At the rev-vdW-DF2 level, VPt2S6 in P-3m1 shows a formation energy of -0.62 eV per atom.
According to HSE, Ga2AlAsSe3 in Cm has a formation energy of -0.72 eV per atom.
According to LDA, TaNb3As2N2 in Cm (remark: doubtful: it includes the strain energy of another functional's geometry) has a formation energy of -0.98 eV per atom.
At the SOGGA11 level, Ba2SnBi2 in Cmc21 (remark: doubtful: it includes the strain energy of another functional's geometry) shows a formation energy of -0.81 eV per atom.
According to r²SCAN, SrAg2SiTe3Se in P1 has a formation energy of -0.64 eV per atom.
At the HSE level, Ba4Sr3MgSn4 in Pm shows a formation energy of -0.69 eV per atom.
According to HSE, NbRh in Pmma (remark: doubtful: it includes the strain energy of another functional's geometry) has a formation energy of -0.53 eV per atom.
At the HSE level, Ta2PtSiGe in I4/m shows a formation energy of -0.45 eV per atom.
At the PET-OMat-S (machine-learned potential) level, K3BiAs6Se12 in P-3 shows a formation energy of -0.43 eV per atom.
According to GGA-PBEsol, Sr2AuGa in Amm2 has a formation energy of -0.55 eV per atom.
According to GGA-PBEsol, In2Al3AsBi4 in R3m has a formation energy of 0.04 eV per atom.
According to PET-OMat-S (machine-learned potential), Y4Sc3 in I4/mmm has a formation energy of 0.06 eV per atom.
At the revTPSS level, Au2RuBr6 in R-3 (remark: doubtful: it includes the strain energy of another functional's geometry) shows a formation energy of -0.08 eV per atom.
According to RPA@r²SCAN, AuSi4Sb2 in C2/m has a formation energy of 0.32 eV per atom.
According to r²SCAN, CdSc4Sb4Se in R3m has a formation energy of -0.68 eV per atom.
At the GGA-PBEsol level, Ni5AgCu4In2 in Cm shows a formation energy of 0.04 eV per atom.
At the PET-OMat-S (machine-learned potential) level, tetragonal Ru2Si3 shows a formation energy of -0.57 eV per atom.
At the RPA@PBEsol level, Fe3CoMnNi in P4mm (remark: doubtful: it includes the strain energy of another functional's geometry) shows a formation energy of 0.04 eV per atom.
At the GGA-PBEsol level, SrBiFeNbO6 in R3 shows a formation energy of -2.11 eV per atom.
At the PET-OMat-S (machine-learned potential) level, LuFeSi in Pnma shows a formation energy of -0.61 eV per atom.
According to PBE+U, Mg2CdCo2O5 in P1 has a formation energy of -1.95 eV per atom.
At the SevenNet-l3i5 (machine-learned potential) level, rutile IrO2 shows a formation energy of -0.78 eV per atom. In experiments on it, the formation enthalpy is -58 kcal/mol (298 K).
At the r²SCAN level, Sc3Cu4 in I4/mmm shows a formation energy of -0.20 eV per atom.
At the PET-OMat-S (machine-learned potential) level, Ta4Ru2NiAl9 in P4mm shows a formation energy of -0.24 eV per atom.
At the LDA level, TiPdPb in F-43m shows a formation energy of -0.39 eV per atom.
At the HSE level, Ti4FeRh in P4/mmm (remark: doubtful: it includes the strain energy of another functional's geometry) shows a formation energy of -0.34 eV per atom.
According to r²SCAN, Sr2La2CuAgO8 in Amm2 has a formation energy of -2.38 eV per atom.
At the GGA-PBEsol level, MnFe4Pt3 in Pmm2 (remark: not the ground state; doubtful) shows a formation energy of -0.10 eV per atom.
According to r²SCAN+rVV10, V2MoSe6 in P-6m2 has a formation energy of -0.81 eV per atom.
At the LDA level, WFe3 in P4/mmm (remark: doubtful: it includes the strain energy of another functional's geometry) shows a formation energy of 0.09 eV per atom.
At the GGA-PBEsol level, LaCo6As2 in P4/mmm shows a formation energy of -0.34 eV per atom.
According to HSE, HfPd8 in I4/mmm has a formation energy of -0.56 eV per atom.